DFT results

Calculations on the reaction Si2H6(g) → Si2H5* + H* (dissociative adsorption) at two bonded surface atoms (bare Si and bare Si) on otherwise H-passivated Si(110) surface (1.25 nm² cell) with r2SCAN+rVV10 (remark: this method missed its lab check on barriers) yield a surface reaction barrier from the adsorbed reactant, E$_{act}$ of 0.30 eV, a transition-state energy relative to the separated reactants of -0.21 eV, a reverse barrier of 2.23 eV and a maximum uphill energy along the reaction pathway, from any state to any later one of 0.30 eV.

Calculations on the gas-phase reaction Mo((CH3)3CN)2Cl2 → Mo(CH3C(CH3)N)((CH3)3CN)Cl2 + CH3 with a collision-limit estimate on PBE0-D3(BJ) with Lindemann falloff (remark: not checked against measurements) yield a lg(k$_{upper}$ / s⁻¹) at 300 °C, 100 Pa of N$_2$ of -2.3.

With a mean-field microkinetic model on RPBE//rev-vdW-DF2 (worse than guessing on published processes), we obtain for thermal ALD of TiSi2 on Si-terminated C49-TiSi2(021) (axes a < c < b) from Ti(N(CH3)2)4, then SiH4 (doses: 10 Pa for 2 s then 100 Pa for 10 s, with 5 s purges) (remark: this model missed its lab check; the model has no sink for the precursor's carbon, so any that stays limits growth; no growth of TiSi2; that may be false, as this functional puts deposition too far uphill; not yet steady) a net Si growth per cycle at 300 °C of 0.017 atoms/nm², a net Ti growth per cycle at 300 °C of 0.00 atoms/nm², a net Si growth per cycle at 400 °C of 0.00 atoms/nm² and a net Ti growth per cycle at 400 °C of 0.00 atoms/nm².

With transition-state theory with Eckart tunneling on r2SCAN-D4//ωB97X-D3(BJ), we obtain for the gas-phase ligand exchange SiBr4 + AlH(CH3)2 → SiHBr3 + Al(CH3)2Br (remark: not checked against measurements; overstated, as the saddle lies below the reactants) a log₁₀[k$_∞$(100 °C)/(cm³ molec⁻¹ s⁻¹)] of -14.7, a log₁₀[k$_∞$(200 °C)/(cm³ molec⁻¹ s⁻¹)] of -14.7, a log₁₀[k$_∞$(300 °C)/(cm³ molec⁻¹ s⁻¹)] of -14.7 and a log₁₀[k$_∞$(400 °C)/(cm³ molec⁻¹ s⁻¹)] of -14.6.

With HSE06 ΔSCF, we obtain for a Si atom (bonded to 3 Si at 2.35 to 2.38 Å; 0.0 Å from the defect's centre; 0.4 Å into the Si from the Si/SiO2 interface at the channel's upper face) at a Si dangling bond (backed by three Si) (charge -1; 0.4 Å into the Si from the Si/SiO2 interface at the channel's upper face) in a stack of HfO2/SiO2 on Si(001) (model 2) (remark: atoms' shifts narrowly missed their lab check; one small model of the interface; the frozen core made Si's shifts 12% too large in test molecules) a Si 2p chemical shift relative to the same atom in the absence of the defect of -1.46 eV.

Calculations on HfO$_2$:Gd (Pca2₁, 12.5% cation-site substitution, 3.12% of O sites vacant for charge balance) (stress-free, one quasi-random Hf28Gd4O62 cell, uniform polarization reversal through the tetragonal structure) with r2SCAN+rVV10 (remark: not checked against measurements) yield a switching barrier E$_b$ of 43.4 meV per formula unit, a ΔE between final and initial polarization states, E$_{final}$ − E$_{initial}$, with dopants kept on their original sites of 40.1 meV per formula unit and a P$_s$ along c (ΔP/2) of 36.9 μC/cm².

With r2SCAN+rVV10, we obtain for a shorted capacitor of polar (Pca21) Hf0.5Zr0.5O2 (001) between Pt(111) electrodes (8 cation planes thick, ordered alloy, fcc Pt strained to fit the film, abrupt single-domain model, polarization counted from cubic fluorite, at the interface that the polarization points away from) (remark: not checked against measurements; the electrode is strained by up to 5.7%; an electrode reconstructed) a number of contacts per unit area between film Hf and electrode Pt atoms of 11.4 per nm², a minimum d(Hf–Pt) across the interface (film Hf, electrode Pt) of 3.46 angstrom and an average Hf(film)–Pt(electrode) contact distance of 3.54 angstrom.

With r2SCAN+rVV10, we obtain for one F atom on free-standing monolayer 1H-MoS2 with O in place of one S of the upper face (remark: barely checked against measurements) an E$_{bind}$ at the global-minimum site (free-atom reference, bound states positive) of 1.39 eV and an energy relative to ½ F2 (at its deepest site) of -0.54 eV.

Calculations on Ru in an interstitial position in tungstenite (WS$_2$) [#194] with DD-RSH-CAM (remark: a lower state may be missing; this method missed its lab check on levels) yield a ZPL energy for electron capture by the +1 charge state of 1.01 eV, a d$_{FC}$ (electron capture, initial charge state +1) of 0.13 eV, a mean phonon energy ħω for electron capture at q = +1 of 39 meV, a lower bound on the Huang–Rhys factor S for electron capture in charge state +1 of 3.2, a classical NMP barrier (e⁻ capture, initial charge state +1) of 1.57 eV and an emission peak energy for radiative electron capture in charge state +1 of 0.89 eV.

Calculations on thermal ALD of iridium films on Ir(211) from Ir(CH$_2$CHCH$_2$)(CO)$_3$, with CH$_3$OH as the second reactant (doses: 10 Pa for 2 s then 100 Pa for 10 s, with 5 s purges) with a mean-field microkinetic model on optB88-vdW//rev-vdW-DF2 (worse than guessing on published processes) (remark: this model missed its lab check; every site acts as a step edge in the model; the precursor already loosens a ligand as it lands; the model has no sink for the precursor's carbon, so any that stays limits growth; no growth of Ir, with solid C favoured; that may be false, as this functional puts deposition too far uphill; a gap in growth may be false, as a full layer can jam in the model) yield a net Ir growth per cycle at 100 °C of 0.00 atoms/nm² and a net Ir growth per cycle at 200 °C of 0.00 atoms/nm².

Calculations on the aqueous reaction H2O + GeHF(GeH3)2 → H2 + GeF(OH)(GeH3)2 (undissociated molecules at 1 mol/L in pure water, no explicit solvent) with ωB97M-V/SMD//B3LYP-D4 (remark: checked against only a few measurements) yield a reaction free energy at 25 °C of -18.4 kJ/mol and a reaction energy (electronic, no ZPE or thermal corrections) of -7.0 kJ/mol.

With r2SCAN+rVV10, we obtain for a (111) slab in vacuum with 2 cation layers cleaved from bulk cubic ZrO$_2$ (space group P$\bar{4}$3m) (bare) (remark: not checked against measurements; the film left that phase as it relaxed, and what it became depends on the search) an average cation Bader charge in cation layer 1 from the surface (averaged over both surfaces) of 2.68 e.

With ωB97M-V//ωB97X-D3(BJ), we obtain for F loss from TiF$_3$Cl⁺ to give TiF$_2$Cl⁺ in the gas phase (remark: not checked against measurements) an E$_{diss}$ at 0 K of 2.77 eV.

With DFT (r2SCAN), we obtain for an O atom (bonded to 3 In and 1 Ga; 2.83 Å from the defect) (the lower in coupling of 2 such) at an O vacancy holding one H (charge +1; as H on metal; the missing O was bonded to 4 In; nearest metals In at 2.0 Å, In at 2.3 Å, In at 2.6 Å, In at 2.7 Å and Ga at 3.4 Å) in amorphous In-Ga-Zn oxide (In:Ga:Zn = 10:1:1) (remark: such values missed their lab check; a learned potential made the glass) an oxygen-17 quadrupolar coupling C_Q of -2.91 MHz and a η (EFG) of 0.73.

With PBE0-D3(BJ)/SMD//B3LYP-D4, we obtain for the aqueous cleavage of the Si-N bond of Si(OH)3-NHSiH3 (a cluster model of silicon nitride) by NH3 (3 further explicit waters, etchant at 1 mol/L, associative path) (remark: this method missed its lab check) a Gibbs free energy of the reactant complex relative to the separated reactants at 25 °C of 6.9 kJ/mol, an activation free energy ΔG‡ from the isolated reactants to TS1 at 25 °C (H transfer with formation of the Si-O bond) of 58.6 kJ/mol, a G$_{rel}$ of the 1st intermediate (adduct, T = 25 °C, referenced to separated reactants) of 53.3 kJ/mol, a ΔG‡(TS2, H transfer) measured from the separated reactants at 25 °C of 58.6 kJ/mol, a ΔG(separated reactants → adduct Int2) at 25 °C of 33.6 kJ/mol and a ΔG‡ for Si-N bond formation via TS3 measured from the separated reactants at 25 °C of 89.7 kJ/mol.

Calculations on polar orthorhombic (Pca21) ZrO2 with Ba on 3.12% of the cation sites and Nb on 6.25% of the cation sites (stress-free, one quasi-random Zr29Nb2BaO64 cell) with r2SCAN+rVV10 yield a calculated density of 6.051 g/cm3 and an effective IR-active phonon frequency of 292 cm^-1.

With RPBE on r2SCAN geometries, we obtain for Al migration by the vacancy mechanism in Mo [Im-3m] (on Mo's site, paired with a vacancy of Mo) (remark: the same calculation in r2SCAN missed its lab check on differences between solutes) an activation energy of diffusion with equilibrium vacancies of 4.04 eV and an activation energy of diffusion at a fixed vacancy concentration of 1.25 eV.

With rev-vdW-DF2, we obtain for the reaction Ti(NH2)Br3* → Ti(NH2)Br2* + Br* on N/Ti-terminated TiN(100) (remark: this method puts whole depositions too far uphill) a reaction energy for separately adsorbed reactants and products of 0.88 eV.

Calculations on the gas-phase reaction Ti(GeH3)Cl3 → TiCl3 + GeH3 with a collision-limit estimate on ωB97M(2)//PBE0-D3(BJ) (remark: not checked against measurements) yield a log10 of an upper bound on the high-pressure rate constant in s⁻¹ at 200 °C of -0.2, a log10 of an upper bound on the high-pressure rate constant in s⁻¹ at 300 °C of 2.9 and a log10 of an upper bound on the high-pressure rate constant in s⁻¹ at 400 °C of 5.2.

With scalar-relativistic r2SCAN, we obtain for a pair of neutral S and Kr atoms in vacuum (lowest electronic state found) an energy spacing of the two most stable electronic configurations identified at an interatomic distance of 3 Å of 0.33 eV and an energy spacing of the two most stable electronic configurations identified at an interatomic distance of 3.25 Å of 0.16 eV.

With ωB97M-V//ωB97X-D3(BJ), we obtain for the gas-phase dissociative ionization e⁻ + EtCOOH → C2H5 + HOCO⁺ + 2 e⁻ (parent molecule: propionic acid) a thermochemical threshold at 0 K of 12.00 eV.

With transition-state theory on ωB97M-V//r2SCAN+rVV10, we obtain for the reaction O-H* + RuCpEt(CO)2 → O-RuEt(CO)2* + CpH (RuCpEt(CO)2 = dicarbonyl(cyclopentadienyl)(ethyl)ruthenium) on amorphous Ta$_2$O$_5$ surface with an OH density of 4.7 nm⁻² (1.27 nm² cell, gas at 10 Pa) (remark: r2SCAN+rVV10 missed its lab check on sticking probabilities; one patch of a glass that a learned potential made; the slab has a lower form; with estimated vibrations) a decadic logarithm of the rate coefficient in s⁻¹ for reaction out of the adsorbed state at 250 °C of -4.0.

With HSE06 on r2SCAN geometries, we obtain for a Ga atom (bonded to 4 O; 3.96 Å from the defect) at an O vacancy holding one H (charge -1; as H on metal; the missing O was bonded to 4 Ga; nearest metals Ga at 1.2 Å, Ga at 1.5 Å, Ga at 3.2 Å, Ga at 3.4 Å and Ga at 3.4 Å) in Ga$_2$O$_3$ (amorphous) (remark: such values missed their lab check; a learned potential made the glass; metals trap two of the electrons, and in HSE06 such forms are almost never as stable as charge +1) a C_Q(⁷¹Ga) of 13.9 MHz.

With DFT (r2SCAN), we obtain for Si-site C in CaF2-type CoSi$_2$ (remark: not checked against measurements) a relaxation volume of -6.5 Å3, a strain derivative of the formation energy under tensile biaxial strain in the (001) plane of 64 meV/% and a strain derivative of the defect formation energy under uniaxial tension along [100] of 20 meV/%.

Calculations on antipolar orthorhombic (Pbca) Hf0.5Zr0.5O2 with Ge on 6.25% of the cation sites (clamped to the polar phase's (001) plane at -3% biaxial strain, in its own lowest orientation, one quasi-random Hf15Zr15Ge2O64 cell) with r2SCAN+rVV10 yield a mean Bader net atomic charge on germanium of 2.50 e, a mean Bader net atomic charge on hafnium of 2.73 e, a mean Bader net atomic charge on zirconium of 2.69 e and a mean Bader net atomic charge on oxygen of -1.35 e.

With CCSD(T)//ωB97X-D3(BJ), we obtain for the reaction Ir(SiH$_3$)(g) → Ir(g) + SiH$_3$(g) (remark: not checked against measurements) a BDE(0 K) of 3.09 eV.

With r2SCAN+rVV10, we obtain for polar o-ZrO$_2$ with 6.25% of the cations replaced by Ge ((111) film at -2% biaxial strain, one quasi-random Zr30Ge2O64 cell, single domain, axis 1 the long one and 3 along the polarization as counted from fluorite) (remark: not checked against measurements) an effective thin-film piezoelectric coefficient d$_{33}$,f (substrate-clamped, along the surface normal) of -12.95 pm/V.

Calculations on an isolated pair of neutral Mn and Rb atoms (lowest electronic state found, head-on collision, by centre-of-mass energy) with scalar-relativistic ωB97M-V (remark: not checked against measurements) yield a minimum internuclear distance at a collision energy of 1 eV of 2.634 angstrom, a minimum internuclear distance at a collision energy of 3 eV of 2.065 angstrom, a minimum internuclear distance at a collision energy of 10 eV of 1.635 angstrom, a minimum internuclear distance at a collision energy of 30 eV of 1.331 angstrom, a minimum internuclear distance at a collision energy of 100 eV of 1.040 angstrom and a minimum internuclear distance at a collision energy of 300 eV of 0.805 angstrom.

With DFT (r2SCAN), we obtain for Al-site Fe in corundum (Al$_2$O$_3$) (charge +2, 3 unpaired electrons) an on-site force constant of Fe along the softest direction of 32.5 eV/Å², an intermediate principal value of the onsite force-constant tensor Φ$_{ii}$ of the iron atom of 35.5 eV/Å² and a Fe self-force constant along the stiffest principal axis of 35.5 eV/Å².

Calculations on RhH(PF$_3$)$_4$ + O$_2$ + H$_2$ thermal ALD of Rh on an Rh(111) substrate, reactants dosed in the order listed (doses: 10 Pa for 2 s then 100 Pa for 10 s then 100 Pa for 10 s, with 5 s purges) with a mean-field microkinetic model on RPBE//rev-vdW-DF2 (worse than guessing on published processes) (remark: this model missed its lab check; etching; that may be false, as this functional puts deposition too far uphill; the outcome rests on a by-product's vapour pressure, which is very unsure; etching may be this functional's error) yield a net Rh growth per cycle at 400 °C of -1.5 atoms/nm².

Calculations on the reaction O-H* + HfCp(NMe2)3 → O-Hf(C5H5)(NMe2)2* + HNMe2 (HfCp(NMe2)3 = (cyclopentadienyl)tris(dimethylamido)hafnium) on β-Si$_3$N$_4$(0001) with surface group densities of 6.0 nm⁻² (OH) and 6.0 nm⁻² (NH) (1.50 nm² cell) with HSE06-D3(BJ)//r2SCAN+rVV10 (remark: not checked against measurements; the slab has a lower form) yield an E(separated products) − E(separated reactants) of -1.69 eV.

Calculations on a pair of neutral Tc and Hg atoms in vacuum (lowest electronic state found, head-on collision, by centre-of-mass energy) with scalar-relativistic PBE0 (remark: not checked against measurements) yield a minimum internuclear distance at a collision energy of 1 eV of 2.257 angstrom, a minimum internuclear distance at a collision energy of 3 eV of 2.077 angstrom, a minimum internuclear distance at a collision energy of 10 eV of 1.811 angstrom, a minimum internuclear distance at a collision energy of 30 eV of 1.537 angstrom, a minimum internuclear distance at a collision energy of 100 eV of 1.230 angstrom and a minimum internuclear distance at a collision energy of 300 eV of 0.980 angstrom.